Computed values

At the HSE06 ΔSCF on r²SCAN+rVV10 geometries level, a surface Hf atom (bonded to 7 O and H; 3.7 Å below the adsorbate-free surface's top heavy atom) beside intact adsorbed AlHMe2 on amorphous HfO2 surface with OH at an areal density of 6.7 nm⁻² (coverage 0.84 per nm²) (remark: its lab check passed, but had no case like this; one small patch, and a learned potential made the glass; less sure for a transition metal in a compound) shows a XPS chemical shift of Hf 4f7/2 from the substrate component of 0.33 eV.
According to HSE06, the Zr_In–Zn_In pair in bixbyite In2O3 (Ia-3) (charge +1, spin 1/2, on the In site with 6 O at a mean 2.19 Å and the In site with 6 O at a mean 2.19 Å, about C1 symmetry, nucleus: In with 6 O at 2.15 to 2.19 Å, 2.17 Å from the atom with the most spin) (remark: the isotropic part lacks core polarization) has an indium-115 isotropic HFC constant of -114 MHz and a ¹¹⁵In anisotropic HF coupling A_aniso (A∥ = A_iso + 2A_aniso) of -3.20 MHz.
At the r²SCAN level, a Zn atom (bonded to 4 O; 2.40 Å from the defect) at interstitial H (charge -1; as a hydroxyl; nearest metals In at 2.3 Å, Zn at 2.4 Å, In at 2.5 Å, In at 2.7 Å and In at 2.9 Å) in amorphous In-Ga-Zn oxide (In:Ga:Zn = 10:1:1) (remark: not checked against measurements; a learned potential made the glass; it may ionize in a larger cell; metals trap two of the electrons, and in HSE06 such forms are almost never as stable as charge +1; includes a lasting rearrangement of the glass; without the cell's charged background, about 0.2 eV higher per unit of positive charge; with the core hole its sign may differ) shows an initial-state Zn 1s core-level binding energy shift relative to the Zn average in the defect-free film of 0.19 eV and an initial-state zinc 1s core-electron binding energy minus that of the same atom without the defect of 0.26 eV.
According to rev-vdW-DF2, the reaction Ir(cod)(Cp)* → Ir(Cp)* + cod* on Ir(211) precovered with 1.6 (Cp) per nm² (1.82 nm² cell, cod: 1,5-cyclooctadiene) (remark: this method missed its lab check on clean surfaces' barriers; the barrier may be far too high, as the path may not begin at the reactant's lowest pose; the path may rise further; any barrier to entering the layer is left out; only an estimate, as no saddle converged) has an ETS relative to the gas-phase reactant of -0.21 eV.
According to optB86b-vdW on r²SCAN geometries, Cu impurity in hexagonal tantalum nitride (TaN) (P-62m) (rich limits set by the pure elements or spontaneous vacancies, ignoring other compounds) (remark: not checked against measurements; may not be converged with the cell's size; this route is in doubt) has a Q_int (equilibrium, Ta-rich, from the most stable site) of 5.60 eV and a Q_int (equilibrium, N-rich, from the most stable site) of 8.29 eV.
According to optB88-vdW//rev-vdW-DF2, the HfNF3 adsorbate on the Hf/N-terminated HfN(100) facet (remark: the same calculation in rev-vdW-DF2 missed its lab check) has a formation energy taking Hf(s), HF(g), NH3(g) and H2(g) as the reference states of -8.89 eV.
At the r²SCAN+rVV10 level, zb-ZnO:Na,Al with Na on 25% and Al on 25% of cation sites (stress-free, one quasi-random Zn24Na12Al12O48 cell) (remark: not checked against measurements) shows an energy relative to the wurtzite phase of 32.1 meV per formula unit.
According to binary-encounter-Bethe (BEB) theory on G0W0 levels//ωB97X-D3(BJ), gaseous HfCl2(OtBu) (name: (tert-butoxo)dichlorohafnium) (remark: not checked against measurements) has a total ionization cross section at an incident electron energy of 50 eV of 23.2 Å², a total ionization cross section at an incident electron energy of 70 eV of 24.4 Å², a total ionization cross section at an incident electron energy of 100 eV of 23.6 Å², a total ionization cross section at an incident electron energy of 200 eV of 18.6 Å², a total ionization cross section at an incident electron energy of 500 eV of 10.8 Å² and a total ionization cross section at an incident electron energy of 1000 eV of 6.55 Å².
According to HSE06 on r²SCAN+rVV10 geometries, N in place of O at the 180° domain wall on (21-30) in wurtzite ZnO (an IDB* with a kink every 2½ cells, whose step moves those kinks, charge -1, one defect per 89 Å² of wall) (remark: not checked against measurements; uncorrected for its images' field, which can attract the wall) has a domain-wall binding energy of the defect (positive = bound) of 0.030 eV and an abs(ΔE) between the two domains of 0.001 eV.
According to HSE06, Si on Hf's site near the interface of HfO2 on Si(001) (2.9 Å into the amorphous HfO2 from interface 2, the lower (001) face of Si against HfO2, at a site bonded to 6 O, Fermi level at the VBM of Si, against Si and hcp Hf) (remark: one site in one model; includes a wider rearrangement of the stack; not converged with the cell's size; a hybrid's energy for a metal is a doubtful reference; not checked against measurements) has a formation energy, charge state 0 of 1.84 eV.
At the DD-r²SCAN level, the V_N–Hf_Al pair in wurtzite AlN (P63mc) (net spin 1 μB at charge +3 and 0 μB at charge +2) (remark: the pair isn't bound at some charges) shows a (2+/3+) level relative to the valence band maximum of 1.04 eV and a (2+/3+) level's depth below the conduction band minimum of 5.61 eV.
According to DD-r²SCAN + one-dimensional multiphonon theory with HSE06 coupling, the N_O–Li_Zn pair in monoclinic indium gallium zinc oxide (InGaZnO4) (P2/m) (with its cations ordered, on the O site with 2 Ga + 2 Zn neighbours at a mean 2.03 Å, net spin 1 μB at charge -1 and 0 μB at charge -2) (remark: the pair isn't bound at some charges; other routes probably dominate; depends on where the coupling is taken; such values missed their lab check badly, and real capture can be far faster) has a σp (direct multiphonon, 300 K, q = -2) of 4.3e-24 cm².
At the r²SCAN+rVV10 level, titanium-doped Hf0.5Zr0.5O2, antipolar orthorhombic phase (Pbca), dopant concentration 12.5% of cation sites (clamped to the polar phase's (001) plane at -2% biaxial strain, in its own lowest orientation, one quasi-random Hf14Zr14Ti4O64 cell) (remark: not checked against measurements) shows a smallest pseudocubic lattice constant of 4.896 Å, an intermediate edge length of the pseudocubic cell of 5.131 Å and a max(apc, bpc, cpc) of 5.206 Å.
At the harmonic transition-state theory on optB88-vdW//rev-vdW-DF2 level, the reaction Al(CH2CHCH2)Cl2* → Al(CH2CHCH2)Cl* + Cl* on Al-terminated Ni2Al3(10-11) (remark: the same calculation in rev-vdW-DF2 missed its lab check on barriers) shows a log10 k_fwd (s⁻¹) at 200 °C of 12.0, a log10 k_fwd (s⁻¹) at 300 °C of 12.1, a log10 k_fwd (s⁻¹) at 400 °C of 12.2, a lg(k_rev/s⁻¹) at 300 °C, site-normalised, unit coverages of 8.8 and a base-10 logarithm of the reactive sticking coefficient at 300 °C of 0.0.
At the optB88-vdW//rev-vdW-DF2 level, (CH3)2NNH2 adsorbed on Rh(111) precovered with 2.5 Me-amd per nm² (1.57 nm² cell, Me-amd: N,N'-dimethylacetamidinate) (remark: the same calculation in rev-vdW-DF2 missed its lab check on clean surfaces; the clean surface's cell may differ in width) shows a change in adsorption energy relative to the clean surface (positive = weaker binding) of 0.61 eV.
Experiment gives Ti (Im-3m) a mean surface energy of 1.69 J/m² (solid at melting point). According to GGA-PBEsol, the hexagonal Ti (0001) surface (P63/mmc) (unreconstructed) (remark: not checked against measurements) has a surface energy per unit area of 2.16 J/m².
According to rev-vdW-DF2, the reaction Ru(Me-amd)2(CO)2(g) + HCHO(g) → Ru(s) + 2 C2H2(g) + 4 HCN(g) + 3 CO(g) + 6 H2(g) (Me-amd: N,N'-dimethylacetamidinate) (remark: this method missed its lab check, putting depositions too far uphill) has a ΔEel for the reaction of 14.62 eV, a free energy of reaction, ΔGr, at 200 °C and a partial pressure of 1 bar for each gas of 4.03 eV, a free energy of reaction, ΔGr, at 300 °C and a partial pressure of 1 bar for each gas of 2.22 eV and a free energy of reaction, ΔGr, at 400 °C and a partial pressure of 1 bar for each gas of 0.39 eV.
At the r²SCAN level, a freestanding 0.66 nm (112) film of tetragonal niobium phosphide (NbP) (I41md) (6 atomic layers, unlike faces with the top one Nb-terminated, with 3.4 O atoms/nm² adsorbed in an ordered layer on the top face) (remark: this method missed its lab check on elements' work functions) shows an electron work function W, mean of the top and bottom sides of 4.62 eV.
At the GGA-PBEsol level, the band of the Mo-Cl stretch of Cl bonded to Mo (mixed with the skeletal bend at Mo bonded to Cl and three O; one mode per cell) at the reacting site after the step O-H* + MoO2Cl2 → O-MoO2Cl* + HCl on (111)-oriented bixbyite Y2O3 with a hydroxylated surface (bridging OH: 3.1 nm⁻²) (1.9 nm² cell) (remark: not checked against measurements; the product may have lower forms) shows an out-of-plane IR intensity per cell of 64 km/mol.
According to r²SCAN on HSE06 geometries, Pb on Ga's site in β-Ga2O3 (C2/m) (charge 0, spin 1/2, on the Ga site with 6 O at a mean 2.00 Å, about Cs symmetry, nucleus: O with 3 Ga at 1.87 to 2.07 Å and 1 Pb at 2.28 Å, 2.28 Å from the atom with the most spin) (remark: this charge is never the stable one; in a test radical the isotropic part was over 25% off the all-electron value) has a ¹⁷O Fermi contact term of -57.3 MHz and an anisotropic ¹⁷O hyperfine coupling constant b (A∥ = a + 2b) of -14.0 MHz.
At the HSE06 on r²SCAN geometries level, a Ga atom (bonded to 4 O at 1.81 to 1.85 Å) in amorphous ternary oxide containing gallium and zinc in a mole ratio of 5 to 1 (defect-free, quenched sample 5) (remark: such values missed their lab check; a learned potential made the glass) shows a gallium-71 quadrupolar coupling C_Q of 13.8 MHz.
At the harmonic transition-state theory on rev-vdW-DF2 level, the reaction Al(CH3CH(CH2)CH3)3Cl* → Al(CH3CH(CH2)CH3)2Cl* + CH3CH(CH2)CH3* on Al-terminated NiAl(100) (remark: this method missed its lab check on barriers) shows a log10 k_fwd (s⁻¹) at 200 °C of 9.5, a log10 k_fwd (s⁻¹) at 300 °C of 10.1, a log10 k_fwd (s⁻¹) at 400 °C of 10.6 and a lg(k_rev/s⁻¹) at 300 °C, site-normalised, unit coverages of -0.4.
According to PBEsol on HSE06 geometries, the O_i–Ta_Hf pair in hafnium zirconium oxide (HfZrO4) (Pc) (polar orthorhombic phase, Hf and Zr in alternate (001) planes, charge -2, spin 1/2, about C1 symmetry, nucleus: O with 2 Zr at 2.07 to 2.17 Å, 1 Hf at 2.08 Å and 1 Ta at 2.65 Å, 2.65 Å from the atom with the most spin) has a ¹⁷O Fermi contact term of -3.55 MHz, an anisotropic ¹⁷O hyperfine coupling constant b (A∥ = a + 2b) of -0.39 MHz, an e²qQ/h for ¹⁷O of -1.34 MHz and a Voronoi spin population of the atom of 0.007 electrons.
According to r²SCAN-D4//rev-vdW-DF2, the solid phase of HgI2 (layered structure, space group P42/nmc, 2 formula units per primitive cell) (remark: the same calculation in rev-vdW-DF2 missed its lab check on differences between like compounds; melting and decomposition are ignored; the volume may be wrong, to judge by measurements) has a log10 vapour pressure (Pa) at 25 °C of -0.2, a log10 vapour pressure (Pa) at 100 °C of 2.4, a log10 vapour pressure (Pa) at 150 °C of 3.7, a log10 vapour pressure (Pa) at 200 °C of 4.6 and a sublimation temperature T_sub at a vapour pressure of 1 mmHg of 362 K.
According to HSE06 (partly with r²SCAN force constants) + T-matrix and Boltzmann transport, S on O's site in α-Al2O3 (R-3c) (charge +4, S relaxed off the site, like an interstitial beside a vacancy, no free-carrier scattering, 1e20 defects/cm³) (remark: the same calculation in r2SCAN missed its lab check on dopants that give free carriers; the defect's scattering is probably a little low) has an in-plane (⊥ c) lattice thermal conductivity at room temperature of 22.9 W m-1 K-1 and a c-axis lattice thermal conductivity κL at room temperature of 23.5 W m-1 K-1.
According to transition-state theory on RPBE with r²SCAN+rVV10's prefactor, a single Mg atom adsorbed at a close-packed step of Pt(100) (remark: the same calculation in r2SCAN+rVV10 missed its lab check on barriers) has a step-edge diffusion hop rate per path along the lower side of the step at 25 °C of 310000 s⁻¹, a step-edge diffusion hop rate per path along the lower side of the step at 100 °C of 8.9e+06 s⁻¹, a step-edge diffusion hop rate per path along the lower side of the step at 250 °C of 4.2e+08 s⁻¹ and a step-edge diffusion hop rate per path along the lower side of the step at 400 °C of 3.5e+09 s⁻¹.
According to r²SCAN, an isolated [2-1-10] nanowire with a diameter of 1.86 nm, made of hexagonal tungsten carbide (WC) (P-6m2) (76 atoms per repeat, as W38C38) (remark: not checked against measurements; magnetic here, unlike the bulk, perhaps spuriously) has an energy per atom relative to the bulk crystal at 0 K of 0.612 eV/atom and a surface excess energy based on nominal area at 0 K of 4.37 J/m².
At the r²SCAN level, a periodically ordered alloy containing 1 Be_W per 16 W lattice sites in W (Im-3m) (neutral W15Be cell of symmetry Pm-3m, in tension along [100], other stresses relaxed) shows a strain perpendicular to both the pulling direction and [010] at 1% axial extension of -0.3 %, a strain perpendicular to both the pulling direction and [010] at 2.5% axial extension of -0.7 %, a strain perpendicular to both the pulling direction and [010] at 5% axial extension of -1.4 %, a strain perpendicular to both the pulling direction and [010] at 7.5% axial extension of -2.1 %, a strain perpendicular to both the pulling direction and [010] at 10% axial extension of -2.9 % and a strain perpendicular to both the pulling direction and [010] at 12.5% axial extension of -3.8 %.
According to HSE06 ΔSCF, an added F atom (bonded to 1 Si at 1.60 Å; 0.4 Å into the amorphous Al2O3 from the interface) at a Si dangling bond (backed by two Si and one O) with added F (charge 0; 0.2 Å into the Si from the interface) in a stack of Al2O3 on Si(001) (remark: atoms' shifts narrowly missed their lab check; one small model of the interface) has a F 1s BE (vs. Si VBM, calibrated to one measured peak) of 685.11 eV.
At the r²SCAN level, a Ga atom (bonded to 5 O at 1.90 to 1.93 Å) in amorphous ternary oxide containing indium and gallium in a mole ratio of 1 to 5 (defect-free, quenched sample 4) (remark: such values missed their lab check; a learned potential made the glass) shows a gallium-71 quadrupolar coupling C_Q of 20.1 MHz and an electric-field-gradient (EFG) asymmetry η of 0.42.
According to r²SCAN ΔSCF on r²SCAN+rVV10 geometries, a surface Ga atom (bonded to 3 As, and to Cl of the adsorbate; 0.4 Å below the adsorbate-free surface's top heavy atom) beside reacted Si2Cl6 (split into Cl5Si2 (on As) and Cl (on Ga)) on bare In0.5Ga0.5As(110) (coverage 0.69 per nm²) (remark: its lab check passed, but had no case like this; the alloy is an ordered stand-in; its calibration, in a metal, may not carry over; other products may be lower) has a binding energy Eb of the gallium 2p3/2 level with respect to the vacuum level of the surface without adsorbates (calibrated to one measured line) of 1121.91 eV.
According to harmonic transition-state theory on rev-vdW-DF2, the reaction AlH(CH3)2* → AlH(CH3)* + CH3* on Al-terminated γ-TiAl(110) precovered with 7.3 I per nm² (1.37 nm² cell) (remark: this method missed its lab check on clean surfaces' barriers; the layer has a lower arrangement that the search missed; the barrier may be too high, as the path starts above the reactants' lowest state; the surface itself rearranges; counts from the reactant's rearranged layer; the top may be too high, as its layer is in a higher form than the reactant's; the search may have missed a lower arrangement of the layer; may include a further rebuilding of the surface; any barrier to entering the layer is left out; no saddle was found on the path) has a log₁₀ of the reaction probability per gas-surface collision at 300 °C, without blocking by the layer of -7.6.